DFT results

| Formula | Symmetry | Case | Functional | Remark | Result |
|---|---|---|---|---|---|
| Rb2PdF3Cl | Amm2 | neutral Pd interstitial, 28-atom cell | DD-r2SCANH | doubtful | calculated widest DOS gap near the Fermi level E_F 3.979 eV |
| Ta2TiSiC4 | P3m1 | W substituting for Ta (site 1 of 2), 1 in 8 | HSE06 | doubtful: the cell isn't fully relaxed | DOS near E_F (about ±0.4 eV) 0.319 states/eV per atom |
| hexagonal Al1 B1 Fe6 Ga1 | P-6, No. 174 | - | MACE-MPA-0 (machine-learned potential) | - | E_f -0.17 eV atom⁻¹ |
| orthorhombic Ca2 Cu1 O3(100) | Immm, No. 71 | 9.7 Å film | PBEsol+U | doubtful: it includes the strain energy of another functional's geometry | E_surf 1.47 J m-2 |
| trigonal Mg3 Sc1 Zn8 | P3m1, No. 156 | neutral Mg_Zn defect (site 2 of 4), 36-atom cell | LDA | - | DOS near E_F (about ±0.4 eV) 0.372 states/eV per atom |
| rhombohedral Cu1 Rh3 Y2 | R-3m, No. 166 | Ni_Cu defect, 1 in 4 | optPBE-vdW | doubtful: it includes the strain energy of another functional's geometry | ΔE_sub -0.30 eV |
| tetragonal Pb3 S2 Se1 | P4/mmm, No. 123 | neutral V_Pb defect (next to 6 S), 24-atom cell | r²SCAN | - | average outward displacement of the defect's nearest neighbors 0.034 Å; maximum host-atom displacement 0.234 Å |
| tetragonal O6 Ta2 V1 | P42/mnm, No. 136 | - | HSE06 | not the ground state | calculated widest DOS gap near the Fermi level E_F 1.279 eV; calculated HOMO-LUMO energy gap ΔE_HL 1.279 eV; maximum local spin moment 2.549 Bohr magnetons |
| rhombohedral Nb1 Se1 Te1 | R3m, No. 160 | nanosheet, 1 layer | LDA | - | cleavage energy 0.35 J m-2 |
| Pt3Pd13 | Amm2 | neutral Pd vacancy (site 1 of 7), 32-atom cell, Pd-rich | PBEsol | doubtful | defect formation energy 1.49 eV |
| RbSO4F | P-1 | Cl substituting for O (site 4 of 4), 1 in 16 | r2SCAN+rVV10 | doubtful: it includes the strain energy of another functional's geometry | ΔE_sub 0.32 eV |
| tetragonal C1 N1 O2 Y4 | I4/mmm, No. 139 | neutral N_C defect, 32-atom cell | LDA | - | DOS near E_F (about ±0.4 eV) 0.216 states/eV per atom |
| La2Cu2GeSn | P-6m2 | neutral Sn-on-Ge antisite, 24-atom cell | r²SCAN | - | average outward displacement of the defect's nearest neighbors 0.089 Å; maximum host-atom displacement 0.089 Å |
| rhombohedral Au1 Ga1 Pd2 Sc4(10-10) | R-3m, No. 166 | 6.7 Å film | r2SCAN+SOC | - | calculated band-gap energy 0.00 eV |
| orthorhombic Ag2 O3 | Fdd2, No. 43 | - | HSE06 | - | calculated widest DOS gap near the Fermi level E_F 1.801 eV; calculated HOMO-LUMO energy gap ΔE_HL 1.801 eV |
| tetragonal Fe4 Ir1(110) | I4/m, No. 87 | 4.6 Å film | HSE06 | doubtful: it includes the strain energy of another functional's geometry | E_surf 2.18 J m-2 |
| monoclinic Ba1 O4 Ru1 | P21/c, No. 14 | S_O defect (site 4 of 4), 1 in 16 | r²SCAN | - | net spin magnetic moment per cell 8 Bohr magnetons; maximum local spin moment 0.925 Bohr magnetons |
| PuPt5 | Cm | Co substituting for Pt (site 3 of 3), 1 in 30 | PBEsol | - | cell length a 9.010 Å; lattice parameter b 5.247 Å; c 5.221 Å; avg. dopant–NN distance (6 neighbors) 2.536 Å; ΔV/V (per-atom volumes) -0.791 % |
| trigonal Co1 Fe2 | P-3m1, No. 164 | - | r²SCAN | - | shear sound speed (polycrystalline) 3.521 km s⁻¹; elastic-constant Debye temperature T_D 517.8 K |
| Hf2Ti2SnS10 | C2/m | - | PET-MAD-S 1.6+D3(BJ) (machine-learned potential) | - | lowest ω_opt(Γ) (< 0 if imaginary) 47.28 cm-1 |
| cubic Ba1 Ca3 Pd1 | Pm-3m, No. 221 | neutral B_i defect, 40-atom cell | HSE06 | - | DOS near E_F (about ±0.4 eV) 0.727 states/eV per atom |
| monoclinic Ba2 Li2 S5 Zr1 | C2/m, No. 12 | Ni_Li defect, 1 in 6 | r²SCAN | - | calculated widest DOS gap near the Fermi level E_F 0.326 eV; calculated HOMO-LUMO energy gap ΔE_HL 0.326 eV |
| tetragonal Al4 Cu1 La2 Pd3 | P-4m2, No. 115 | Li_Pd defect (4-fold site), 1 in 12 | HSE06 | doubtful: it includes the strain energy of another functional's geometry | ΔE_sub 1.94 eV |
| tetragonal Ca1 O4 W1 | I41/amd, No. 141 | substitutional vanadium on the W site, 1 in 6 | PBEsol | - | net spin magnetic moment per cell 1 Bohr magnetons; maximum local spin moment 0.205 Bohr magnetons |